CrRh4 [I4/m] (+1% uniaxial strain along [100]) was studied in rev-vdW-DF2, where its total magnetic moment per atom equals 0.31 Bohr magnetons per atom.
Within MS-B86bl, hexagonal Ge1 Ti1 [P-6m2, No. 187] (on the lattice of SnGe) is found to have a total magnetic moment per atom of 0.25 Bohr magnetons per atom.
Within r²SCAN, cubic Mn1 Ni7 [Fm-3m, No. 225] (-0.75% biaxial strain in the (001) plane) is found to have a total magnetic moment per atom of 1.05 Bohr magnetons per atom.
tetragonal Ni1 Pd2 [I4/mmm, No. 139] was studied in vdW-DF-C09, where its total magnetic moment per atom equals 0.48 Bohr magnetons per atom.